First-principles data

crystal; symmetry; method; shortest Pt–Ge bond length [Å]; shortest Rh–Pt bond length [Å]; shortest Ca–Pt bond length [Å]
Ca2RhPt4Ge3; P-4m2; DFT-r2SCAN; 2.38; 2.62; 3.06